[r²SCAN+rVV10] cubic BAs (F-43m): frequency of the highest optical mode at Γ with LO–TO splitting = 704 cm⁻¹, zone-center LO phonon frequency = 704 cm⁻¹ [experiment: zone-centre LO phonon 714 cm⁻¹ (zinc blende, Raman scattering)]